Compound; Space group; Case; Functional; Remark; Result
bare (111) face of platinum; -; reaction HfCl4 → HfCl3* + Cl*, lateral cell area 1.07 nm², under 10 Pa of gas; transition-state theory on r²SCAN+rVV10; "this method missed its lab check on sticking probabilities; its electronic state is in doubt"; "Arrhenius activation energy for reaction from the adsorbed state (250 °C) 0.32 eV; log10 of the pre-exponential factor for the reaction from the adsorbed state in s⁻¹ at 250 °C 13.0; base-10 logarithm of the unimolecular rate constant from the adsorbed state in s⁻¹ at 250 °C 9.9; log10 kr (reverse reaction, kr in s⁻¹) at 250 °C 9.1; log10 of the site-normalized forward reaction rate in s⁻¹ at 250 °C, treating the reaction as irreversible 4.1"
gaseous tantalum pentabromide (TaBr5); -; Ta atom (bonded to 5 Br), free molecule; RPBE ΔSCF on r²SCAN+rVV10 geometries; "its lab check passed, but lacked some of these elements; its calibration, in a metal, may not carry over; less sure for a transition metal in a compound"; vacuum-referenced Ta 4f7/2 core-level binding energy calibrated against one experimental peak 32.58 eV
CoSi2; Fm-3m; randomly placed Ge atoms on Si sites, 12.1 per 100 lattice sites, or 18% of the Si sites; GGA-PBEsol; -; N(EF) 0.33 states/(eV atom)
amorphous gallium zinc oxide with an atomic Ga:Zn ratio of 5:1; -; "Ga atom (bonded to 5 O; 3.66 Å from the defect) at interstitial H (charge +1; as a hydroxyl; nearest metals Zn at 2.4 Å, Ga at 2.6 Å, Ga at 2.6 Å, Zn at 2.8 Å and Zn at 2.8 Å)"; r²SCAN; "such values missed their lab check; a learned potential made the glass; the sign means little, as η is near 1"; "C_Q(⁷¹Ga) -7.8 MHz; EFG asymmetry parameter η 0.94"